Crystal & Symmetry & Case & Theory & Remark & Substitution energy [eV] \\
\hline
trigonal TaVC (tantalum vanadium carbide) & P$\bar{3}$m1, #164 & zirconium-for-vanadium substitution, 1 in 8 & DFT (PBEsol) & - & 0.37 \\
trigonal SnSi$_{4}$C$_{5}$ & P3m1, #156 & germanium-for-silicon substitution (site 4 of 4), 1 in 16 & DFT-LDA & doubtful: it includes the strain energy of another functional's geometry & 1.19 \\
tetragonal AlTaO$_{4}$ (aluminum tantalum oxide) & I4$_{1}$md, #109 & silicon-for-aluminum substitution, 1 in 6 & MACE-MPA-0+D3(BJ) (machine-learned potential) & - & 1.27 \\
hexagonal YSc$_{3}$B$_{8}$ (yttrium scandium boride) & P6/mmm, #191 & carbon-for-boron substitution (site 1 of 2), 1 in 16 & AM05 & doubtful: it includes the strain energy of another functional's geometry & 0.42 \\
monoclinic Ga$_{5}$AlP$_{3}$As$_{3}$ & Pm, #6 & silicon-for-arsenic substitution (site 2 of 3), 1 in 6 & r2SCAN+SOC & doubtful: it includes the strain energy of another functional's geometry & 1.92 \\
Ta2W3CN4 & P-6m2 & P substituting for C, 1 in 4 & DFT (PBEsol) & - & 1.24 \\
orthorhombic Mg$_{2}$Hg$_{2}$SeS$_{3}$ & Fmm2, #42 & bromine-for-sulfur substitution (site 1 of 2), 1 in 12 & WC & doubtful: it includes the strain energy of another functional's geometry & 0.58 \\
cubic ReO$_{3}$ & - & nitrogen-for-oxygen substitution, 1 in 24 & DFT (PBE) & doubtful: it includes the strain energy of another functional's geometry & 2.70 \\
trigonal SnGeC$_{2}$ & P3m1, #156 & gallium-for-germanium substitution (site 2 of 2), 1 in 8 & DFT (PBE) & - & 0.68 \\
cubic KNaSe (potassium sodium selenide) & F$\bar{4}$3m, #216 & arsenic-for-selenium substitution, 1 in 8 & r2SCAN meta-GGA & - & 3.17 \\
Al2NP & R-3m & Se substituting for P, 1 in 7 & PBE+D3(BJ) & doubtful: it includes the strain energy of another functional's geometry & 0.42 \\
tetragonal CoNiSi$_{4}$ (cobalt nickel silicide) & P4/mmm, #123 & silver-for-nickel substitution, 1 in 4 & DFT (PBEsol) & doubtful: it includes the strain energy of another functional's geometry & 3.38 \\
NbSiC2 & P63mc & As substituting for C (next to 3 Nb and 1 Si), 1 in 16 & DFT-LDA & - & 0.97 \\
hexagonal NbS$_{2}$ (niobium sulfide) & P6$_{3}$/mmc, #194 & tantalum-for-niobium substitution, 1 in 8 & vdW-DF & doubtful: it includes the strain energy of another functional's geometry & -0.04 \\
SiC & P3m1 & N substituting for C (site 3 of 5), 1 in 20 & WC & doubtful: it includes the strain energy of another functional's geometry & -0.61 \\
tetragonal GaAlP$_{2}$ (gallium aluminum phosphide) & P$\bar{4}$m2, #115 & mercury-for-gallium substitution, 1 in 8 & r2SCAN meta-GGA & doubtful & 2.30 \\
rhombohedral GaBSb$_{2}$ & R3m, #160 & tin-for-antimony substitution (next to 3 B and 1 Ga), 1 in 14 & DFT (PBE) & doubtful: it includes the strain energy of another functional's geometry & -0.09 \\
monoclinic SrMn$_{2}$O$_{4}$ (strontium manganese oxide) & C2/c, #15 & iron-for-manganese substitution (site 1 of 2), 1 in 8 & r2SCAN meta-GGA & doubtful: it includes the strain energy of another functional's geometry & 1.50 \\
cotunnite-type BaH$_{2}$ & - & strontium-for-barium substitution, 1 in 8 & r2SCAN+D3(BJ) & doubtful: it includes the strain energy of another functional's geometry & 0.00 \\
trigonal SnSiC$_{2}$ & P3m1, #156 & indium-for-tin substitution (site 2 of 3), 1 in 9 & DFT (PBE) & - & 1.06 \\
trigonal Hf$_{3}$SSe$_{5}$ & P3m1, #156 & tin-for-hafnium substitution (site 1 of 3), 1 in 12 & r2SCAN meta-GGA & doubtful: it includes the strain energy of another functional's geometry & 4.12 \\
rhombohedral Y$_{3}$AlN$_{4}$ (yttrium aluminum nitride) & R$\bar{3}$m, #166 & germanium-for-nitrogen substitution (next to 6 Y), 1 in 16 & r2SCAN meta-GGA & - & 6.63 \\
rhombohedral In$_{2}$O$_{3}$ (indium oxide) & R3m, #160 & cerium-for-indium substitution (5-fold site), 1 in 14 & r2SCAN+rVV10 & - & -3.73 \\
orthorhombic CaIrO$_{3}$ (calcium iridium oxide) & Cmcm, #63 & fluorine-for-oxygen substitution (5-fold site), 1 in 18 & DFT (PBEsol) & doubtful & -0.40 \\
trigonal Se & P3$_{2}$21, #154 & phosphorus at a substitutional site, 1 in 27 & rev-vdW-DF2 & doubtful: it includes the strain energy of another functional's geometry & 0.53 \\
Al3P2As & P3m1 & Sb substituting for As, 1 in 4 & PBE+D3(BJ) & doubtful: it includes the strain energy of another functional's geometry & 1.14 \\
monoclinic BiSb$_{3}$S$_{2}$Te$_{4}$ & Cm, #8 & magnesium-for-antimony substitution (site 3 of 3), 1 in 9 & vdW-DF-cx & doubtful: it includes the strain energy of another functional's geometry & -1.83 \\
wurtzite SiGe & P63mc & Sb substituting for Ge, 1 in 18 & DFT-LDA & doubtful: it includes the strain energy of another functional's geometry & 1.08 \\
monoclinic GaAl$_{2}$N$_{3}$ (gallium aluminum nitride) & Cm, #8 & germanium-for-aluminum substitution (site 2 of 4), 1 in 8 & DFT (PBE) & - & 4.55 \\
hexagonal WMoS$_{2}$Se$_{2}$ & P$\bar{6}$m2, #187 & rhenium-for-molybdenum substitution, 1 in 4 & PBE+D3(BJ) & - & 1.81 \\
trigonal MgCdZnO$_{3}$ (magnesium cadmium zinc oxide) & P3m1, #156 & bismuth-for-magnesium substitution, under -1% of biaxial strain in the (0001) plane, 1 in 4 & PET-OMat-S (machine-learned potential) & - & 5.95 \\
Hf$_{3}$S$_{2}$Se$_{2}$Te$_{2}$ & - & arsenic-for-tellurium substitution in a sheet, 1 in 6 & DFT (PBEsol) & - & 0.87 \\